Calculated properties

## amorphous InGaZnO4 (cooled at 270 K/ps), Zn atom (bonded to 4 O; 3.27 Å from the defect) at an O vacancy (charge +2; the missing O was bonded to 1 Ga and 2 Zn; nearest metals Ga at 2.0 Å, Ga at 3.0 Å, Zn at 3.0 Å, Zn at 3.0 Å and Ga at 3.1 Å)
HSE06 on r2SCAN geometries results
remark: such values missed their lab check; a learned potential made the glass; includes a lasting rearrangement of the glass
quadrupole coupling C_Q of ⁶⁷Zn: 25.0 MHz